Task: estimate the MACE-MPA-0 (machine-learned potential) result for Br substituting for Se (Br_Se) (site 3 of 4) in W₃MoS₂Se₄Te₂ (P3m1, trigonal) (on 1 of 12 sublattice sites) (remark: doubtful: it includes the strain energy of another functional's geometry).
Answer: energy of substitution 0.86 eV

Q: What does MACE-MPA-0 (machine-learned potential) give for Zr substituting for Sc (Zr_Sc) in LaScNi₄ (F4̄3m, cubic) (on 1 of 4 sublattice sites)?
A: The energy of substitution is 0.59 eV.

Q: What does PBEsol give for Cu substituting for Pt (Cu_Pt) in CaPt₂O₄ (P4₂/mmc, tetragonal) (on 1 of 8 sublattice sites)?
A: The energy of substitution is 0.16 eV.

Task: estimate the r²SCAN+D3(BJ)+SOC result for Bi substituting for Sb (Bi_Sb) in Ga₄SnSb₂Se (I4̄2m, tetragonal) (on 1 of 10 sublattice sites) (remark: doubtful: it includes the strain energy of another functional's geometry).
Answer: energy of substitution 0.57 eV

Task: estimate the optB88-vdW result for Ge substituting for Pt (next to 3 Pt and 3 Te) in Pt2Te3 (C2/m) (1 in 12) (remark: doubtful: it includes the strain energy of another functional's geometry).
Answer: energy of substitution 1.00 eV

Q: What does vdW-DF give for Pt substituting for Ir (Pt_Ir) in IrCoCu₂Al₆ (P3m1, trigonal) (on 1 of 4 sublattice sites) (remark: doubtful: it includes the strain energy of another functional's geometry)?
A: The energy of substitution is -0.08 eV.

Task: estimate the LDA result for Bi substituting for Si in Li4Pt3Si (R32) (1 in 4) (remark: doubtful: it includes the strain energy of another functional's geometry).
Answer: energy of substitution 3.08 eV

Q: What does HSE06 give for Cu substituting for Ga (Cu_Ga) in BaAu₂GaGe (Cmme, orthorhombic) (on 1 of 6 sublattice sites) (remark: doubtful)?
A: The energy of substitution is 0.76 eV.

Q: What does r2SCAN give for Hg substituting for Cu (Hg_Cu) in alpha-CuInSe₂ (on 1 of 8 sublattice sites)?
A: The energy of substitution is 1.20 eV.

Task: estimate the r2SCAN result for Ti substituting for Ta (Ti_Ta) in TaRhNiZn (I4̄m2, tetragonal) (on 1 of 8 sublattice sites).
Answer: energy of substitution -0.84 eV

Task: estimate the vdW-DF-cx result for C substituting for N (C_N) in BaPdN (P4₂/mmc, tetragonal) (on 1 of 8 sublattice sites) (remark: doubtful: it includes the strain energy of another functional's geometry).
Answer: energy of substitution 2.05 eV

Q: What does r²SCAN+SOC give for In substituting for Si in Zr3SiN (Cmcm) (1 in 6) (remark: doubtful: it includes the strain energy of another functional's geometry)?
A: The energy of substitution is 1.73 eV.

Q: What does PBEsol give for C substituting for N (C_N) (next to 2 Ge) in Y₂ZnGeN₄ (Pm, monoclinic) (on 1 of 16 sublattice sites)?
A: The energy of substitution is 2.83 eV.

Task: estimate the HSE06 result for Hg substituting for Ga (Hg_Ga) (8-fold site) in Zr₅Ga₄ (P6₃/mcm, hexagonal) (on 1 of 16 sublattice sites).
Answer: energy of substitution 1.15 eV

Q: What does r²SCAN+SOC give for La substituting for Ba (La_Ba) in BaCa₂Au₂ (Cmc2₁, orthorhombic) (on 1 of 6 sublattice sites) (remark: doubtful: it includes the strain energy of another functional's geometry)?
A: The energy of substitution is 0.12 eV.

Q: What does LDA give for B substituting for Si (B_Si) in orthorhombic Ba₂SiO₄ (Pnma, orthorhombic) (on 1 of 4 sublattice sites) (remark: doubtful: it includes the strain energy of another functional's geometry)?
A: The energy of substitution is 3.71 eV.

Task: estimate the vdW-DF-cx result for S substituting for O (S_O) (site 3 of 3) in Ba₄AgAuO₆ (Cmcm, orthorhombic) (on 1 of 12 sublattice sites) (remark: doubtful: it includes the strain energy of another functional's geometry).
Answer: energy of substitution 1.53 eV

Task: estimate the PBEsol result for Ag substituting for Ni in CoNi2CuAl4 (R-3m) (1 in 8).
Answer: energy of substitution 1.72 eV

Q: What does SOGGA give for Ir substituting for Zn (Ir_Zn) in Ti₂ZnN MAX phase (on 1 of 8 sublattice sites) (remark: doubtful: it includes the strain energy of another functional's geometry)?
A: The energy of substitution is -0.27 eV.

Q: What does SevenNet-0 (machine-learned potential) give for P substituting for O (P_O) in CaScAsO (Pmma, orthorhombic) (on 1 of 8 sublattice sites)?
A: The energy of substitution is 5.46 eV.

Task: estimate the MACE-MPA-0 (machine-learned potential) result for Hf substituting for Zr (Hf_Zr) in CrB-type ZrSi (on 1 of 12 sublattice sites).
Answer: energy of substitution 0.23 eV

Q: What does r²SCAN+SOC give for Sn substituting for Ga (Sn_Ga) (site 2 of 2) in D022 HfGa₃ (I4/mmm, tetragonal) (on 1 of 27 sublattice sites) (remark: doubtful: it includes the strain energy of another functional's geometry)?
A: The energy of substitution is 0.40 eV.

Q: What does r2SCAN give for Nb substituting for Ti (Nb_Ti) (14-fold site) in Ti₂Sn (P6₃/mmc, hexagonal) (on 1 of 24 sublattice sites)?
A: The energy of substitution is 0.16 eV.

Q: What does PBEsol give for Se substituting for P (Se_P) in Ti₄P₃ (I4̄3d, cubic) (on 1 of 12 sublattice sites)?
A: The energy of substitution is 0.80 eV.

Task: estimate the vdW-DF3-opt1 result for Ge substituting for S (Ge_S) in 2H-TaS₂ (on 1 of 16 sublattice sites) (remark: doubtful: it includes the strain energy of another functional's geometry).
Answer: energy of substitution 2.82 eV

Task: estimate the GAM result for Al substituting for Hg (Al_Hg) (site 1 of 3) in Hg₅Zn₂Te₇ (F222, orthorhombic) (on 1 of 10 sublattice sites) (remark: doubtful).
Answer: energy of substitution 0.69 eV

Q: What does PBEsol give for Ca substituting for Pt (Ca_Pt) in fluorite-type PtSn₂ (Fm3̄m, cubic) (on 1 of 8 sublattice sites) (remark: doubtful)?
A: The energy of substitution is 2.40 eV.

Task: estimate the optPBE-vdW result for Zn substituting for Cd (Zn_Cd) in MgCdSi₂P₄ (I4̄, tetragonal) (on 1 of 4 sublattice sites).
Answer: energy of substitution -0.28 eV

Q: What does PBEsol give for Ti substituting for Sc (Ti_Sc) in a sheet of ScSe₂ (on 1 of 12 sublattice sites)?
A: The energy of substitution is 1.47 eV.

Task: estimate the PBEsol result for In substituting for Pb in Ca5Pb3 (P63/mcm) (1 in 12) (remark: doubtful).
Answer: energy of substitution 0.43 eV

Q: What does PET-OMat-S (machine-learned potential) give for As substituting for Te (site 2 of 2) in Pt2S2SeTe (P3m1) (1 in 6) (remark: doubtful: it includes the strain energy of another functional's geometry)?
A: The energy of substitution is 0.03 eV.

Task: estimate the optB88-vdW result for Ga substituting for Sn (Ga_Sn) in SnGe₅ (P2₁/m, monoclinic) (on 1 of 8 sublattice sites) (remark: doubtful: it includes the strain energy of another functional's geometry).
Answer: energy of substitution -0.15 eV